Simulation summary

α-cristobalite SiO2(101) with 4.9 single silanols per nm², band of the C-H stretch of CH2 bonded to two C (the lower in wavenumber of 2 such; one mode per cell) at the reacting site after the step Ru(chd)(CO)3 → Ru(chd)(CO)2* + CO (chd = 1,3-cyclohexadiene), 1.6 nm² cell; r²SCAN+rVV10 (remark: the product may have lower forms); ⟨d⟩ of the stretching bonds 1.098 Å; longitudinal interatomic force constant (Cartesian IFC) of the bond 28.4 eV/Å²